VPt3Zn2 [P4/mmm]; r2SCAN; bulk modulus B0: 201 GPa
Sr2Ag3Zn2 [C2/m]; r2SCAN; bulk modulus B0: 46 GPa
Y3AlN [Pm-3m]; r2SCAN; bulk modulus B0: 93 GPa
La3Pd2Si2N3 [I4/mmm]; r2SCAN; bulk modulus B0: 139 GPa
LaYTi2O6 [Pmc21]; r²SCAN+U; bulk modulus B0: 178 GPa
RbMnBr3 [P63cm]; r²SCAN+U+rVV10; bulk modulus B0: 19 GPa
Y2Ir5P2 [P4/mmm]; r2SCAN; bulk modulus B0: 202 GPa
KCoP3O9 [P-6c2]; r²SCAN+U; bulk modulus B0: 68 GPa
Ag2Zn7Ga2 [C2/m]; r2SCAN; bulk modulus B0: 80 GPa
KPb2Br5 [I4/mcm]; r²SCAN+rVV10; bulk modulus B0: 22 GPa
Ta3Mo [P21/m]; r2SCAN; bulk modulus B0: 217 GPa
Mn2Pt9In [P4/mmm]; r2SCAN; bulk modulus B0: 223 GPa
Y5Rh4Pd [P4/mmm]; r2SCAN; bulk modulus B0: 112 GPa
BiSc2IrO8 [Cmmm]; r2SCAN; bulk modulus B0: 180 GPa
HfZrZn [I4mm]; r2SCAN; bulk modulus B0: 112 GPa
Zr4PdSn [P4/mcc]; r2SCAN; bulk modulus B0: 118 GPa